Q: What does G0W0@ωB97X-D3(BJ)//ωB97X-D3(BJ) give for gaseous AsH2(OtBu) (name: (tert-butoxy)arsine) (remark: not checked against measurements)?
A: The binding energy of occupied level 14 counted down from the HOMO, degenerate levels counted once is 20.5 eV, the binding energy of occupied level 15 counted down from the HOMO, degenerate levels counted once is 22.5 eV, the binding energy of occupied level 16 counted down from the HOMO, degenerate levels counted once is 25.1 eV and the binding energy of occupied level 17 counted down from the HOMO, degenerate levels counted once is 30.6 eV.

Q: What does G0W0@ωB97X-D3(BJ)//ωB97X-D3(BJ) give for gaseous Sn(OH)(dmap) (name: (1-dimethylamino-2-propoxo)(hydroxo)tin) (remark: not checked against measurements)?
A: The binding energy of occupied level 14 counted down from the HOMO, degenerate levels counted once is 15.7 eV, the binding energy of occupied level 15 counted down from the HOMO, degenerate levels counted once is 16.6 eV, the binding energy of occupied level 16 counted down from the HOMO, degenerate levels counted once is 17.4 eV, the binding energy of occupied level 17 counted down from the HOMO, degenerate levels counted once is 18.9 eV, the binding energy of occupied level 18 counted down from the HOMO, degenerate levels counted once is 20.5 eV and the binding energy of occupied level 19 counted down from the HOMO, degenerate levels counted once is 22.7 eV.